[DFT (r2SCAN)] Na2CrH5 (space group Pnma): conduction-band effective mass = 2.60 m₀
[DFT (r2SCAN)] Tl2ReF7 (space group C2/c): conduction-band effective mass = 15.00 m₀
[DFT (r2SCAN)] CaSnF4 (space group P4/mmm): conduction-band effective mass = 0.59 m₀
[r²SCAN+rVV10] K3GaBi2 (space group Ibam): conduction-band effective mass = 0.10 m₀
[r²SCAN+rVV10] C16H12CdO5 (space group P2/c): conduction-band effective mass = 3.40 m₀
[r²SCAN+U] Sr3CoTaO7 (space group Aea2): conduction-band effective mass = 0.57 m₀
[DFT (r2SCAN)] La2Ta2O7F2 (space group C2/m): conduction-band effective mass = 2.90 m₀
[DFT (r2SCAN)] LiZnGaF6 (space group P42nm): conduction-band effective mass = 0.55 m₀
[r²SCAN+U] U3O7F (space group Amm2): conduction-band effective mass = 6.90 m₀
[DFT (r2SCAN)] Ba2Sn (space group Fm-3m): conduction-band effective mass = 1.10 m₀
[DFT (r2SCAN)] Ag3HfF7 (space group Cm): conduction-band effective mass = 0.67 m₀
[r²SCAN+rVV10] Cr2S2IBr (space group Pmm2): conduction-band effective mass = 0.72 m₀